Compound & Symmetry & Case & Theory & Remark & Result \\
\hline
4H-SiC & P63mc & interstitial B, in its lowest form at each charge & hybrid DFT (HSE06) & not checked against measurements & V$_{rel}$ (q = +1, E$_{F}$ = VBM) 2.5 Å^3; ΔV$_{rel}$ (q = +1, E$_{F}$ = E$_{C}$) 2.9 Å^3; linear strain dependence of the formation energy under in-plane biaxial tension on (001), defect charge +1, Fermi level pinned at the valence band edge 2 meV/%; slope of defect formation energy vs. tensile strain, uniaxial stress along [100], charge +1, Fermi level at the valence band edge 1 meV/% \\
β-Si$_{3}$N$_{4}$ & P6$_{3}$/m, #176 & selenium atom occupying a nitrogen lattice site, lowest-energy structure taken separately for each charge & hybrid DFT (HSE06) & not checked against measurements & V$_{rel}$ (q = -3, E$_{F}$ = VBM) 3.8 Å^3; ΔV$_{rel}$ (q = -3, E$_{F}$ = E$_{C}$) -2.9 Å^3; linear strain dependence of the formation energy under in-plane biaxial tension on (001), defect charge -3, Fermi level pinned at the valence band edge 147 meV/%; rate of change of the formation energy with uniaxial-stress tensile strain along [100], q = -3, Fermi energy at the valence band edge, lowest value over orientations -1 meV/%; formation energy change per unit tensile strain under [100] uniaxial stress, highest value over orientations, q = -3, E$_{F}$ at the valence band maximum 82 meV/% \\
cubic In$_{2}$O$_{3}$ & - & cobalt atom occupying an indium lattice site, lowest-energy structure taken separately for each charge & hybrid DFT (HSE06) & not checked against measurements & relaxation volume in charge state 0 -7.7 Å^3 \\
polar orthorhombic HfO$_{2}$ & Pca2$_{1}$, #29 & aluminum atom occupying a hafnium lattice site complexed with a fluorine atom occupying an oxygen lattice site, lowest-energy structure taken separately for each charge & hybrid DFT (HSE06) & not checked against measurements & relaxation volume in charge state 0 -1.6 Å^3; dE_f/dε for biaxial strain in the (001) plane, tension positive, q = 0 34 meV/%; ∂E$_{form}$/∂ε for [100] uniaxial loading with free lateral relaxation, tensile strain positive, charge 0 -30 meV/% \\
anatase TiO2 & I41/amd & interstitial Ge, in the lowest form on its migration path & DFT (r2SCAN) & not checked against measurements & V$_{rel}$ (q = +4, E$_{F}$ = VBM) 16.7 Å^3; ΔV$_{rel}$ (q = +4, E$_{F}$ = E$_{C}$) 14.5 Å^3 \\
cassiterite (SnO$_{2}$) & - & ruthenium atom occupying a tin lattice site, lowest-energy structure taken separately for each charge & DFT (r2SCAN) & not checked against measurements & relaxation volume in charge state 0 -4.1 Å^3 \\
diamond cubic Si & Fd-3m & Ga on Si's site next to interstitial C, in its lowest form at each charge & hybrid DFT (HSE06) & - & relaxation volume in charge state 0 11.0 Å^3; minimum dE_f/dε over defect orientations for biaxial tensile strain in the (001) plane, charge state 0 -160 meV/%; largest (most positive or least negative) strain derivative of the formation energy among defect orientations, (001) biaxial tension, q = 0 66 meV/%; strain sensitivity of the defect formation energy under [110] uniaxial tensile stress, signed minimum over orientations (q = 0) -75 meV/%; highest slope of formation energy vs. tensile strain among defect orientations, uniaxial stress along [110], charge 0 99 meV/% \\
A-La$_{2}$O$_{3}$ & - & vacant lanthanum site complexed with the hydrogen interstitial, lowest-energy structure taken separately for each charge & DD-r2SCAN & the pair may not be bound; not checked against measurements & V$_{rel}$ (q = -4, E$_{F}$ = VBM) 17.1 Å^3; ΔV$_{rel}$ (q = -4, E$_{F}$ = E$_{C}$) 15.2 Å^3; linear strain dependence of the formation energy under in-plane biaxial tension on (001), defect charge -4, Fermi level pinned at the valence band edge -290 meV/%; rate of change of the formation energy with uniaxial-stress tensile strain along [100], q = -4, Fermi energy at the valence band edge, lowest value over orientations -59 meV/%; formation energy change per unit tensile strain under [100] uniaxial stress, highest value over orientations, q = -4, E$_{F}$ at the valence band maximum -50 meV/% \\